polar orthorhombic (Pca21) ZrO2 with Sb on 12.5% of the cation sites and compensating vacancies on 3.12% of the O sites, stress-free, one quasi-random Zr28Sb4O62 cell by r²SCAN (remark: not checked against measurements) => cell parameter a 5.365 angstrom, b-axis lattice parameter 5.105 angstrom, lattice parameter c 5.130 angstrom
gas-phase dissociative electron attachment e⁻ + MgH(OEt) → Mg(OEt)⁻ + H by r2SCAN-D4//ωB97X-D3(BJ) (remark: not checked against measurements) => thermochemical threshold at 0 K 1.72 eV
Si(100)-(2×1), with one H on each dimer atom, C atom (in C7H10Ru; bonded to 2 H and 2 C) of the adsorbed product of the step Si-H* + Ru(EtCp)(dmpd) → Si-Ru(EtCp)* + Hdmpd (dmpd = 2,4-dimethylpentadienyl), coverage 0.85 per nm² by HSE06 ΔSCF on r2SCAN+rVV10 geometries (remark: not checked against measurements; the product may have lower forms) => core-level C 1s binding-energy shift (relative to C bonded to 2 H and 2 C in gaseous Ru(EtCp)(dmpd)) -0.28 eV
hydroxylated α-Al2O3(0001) (15.3 bridging OH/nm²), Ti atom (in Cl2Ti; bonded to 2 Cl, and to 3 O of the surface) of the adsorbed product of the step O-H* + O-TiCl3* → (O)2TiCl2* + HCl (earlier: TiCl4 binds at O-H and loses Cl as HCl), 0.73 nm⁻² coverage by PBEsol ΔSCF on r2SCAN+rVV10 geometries (remark: its lab check passed, but had no case like this; its calibration, in a metal, may not carry over; the product may have lower forms; less sure, as electrons probably drifted into a level that the hole pulls down; less sure for a transition metal in a compound) => Ti 2p3/2 core-level binding energy (CLBE, from the surface's pre-adsorption vacuum level, aligned to one measured peak) 461.12 eV